First-principles data

Crystal	System	Method	Remark	Quadrupole coupling C_Q of ¹¹⁵In [MHz]
low-density amorphous InGaZnO4 (5.53 g/cm³)	In atom (bonded to 5 O at 2.07 to 2.21 Å), defect-free, melt-quenched sample 3	HSE06 on r²SCAN geometries	such values missed their lab check, which had only other elements; a learned potential made the glass	326